DFT results

DD-r2SCANH run on NbSeSH [R3m] finished: computed bandgap energy = 2.21 eV